Calculated properties

crystal	symmetry	case	method	remark	result
Hf3TiSe5Te3	P3m1	-	LDA+SOC	-	density of electronic states g(E) within roughly 0.4 eV on either side of the Fermi level 0.338 states/eV per atom
Rb2PdH2	I4/mmm	-	rSCAN	-	CBM effective mass 0.36 m0
In2PSb	P-3m1	(10-10) surface, 6.9 Å film	HSE06	doubtful	density of electronic states g(E) within roughly 0.2 eV on either side of the Fermi level 0.264 states/eV per atom
Ti3C2Si	P6_3/mmc	silicon-site beryllium (Be_Si), site fraction 1/8	HISS	-	density of electronic states g(E) within roughly 0.4 eV on either side of the Fermi level 0.227 states/eV per atom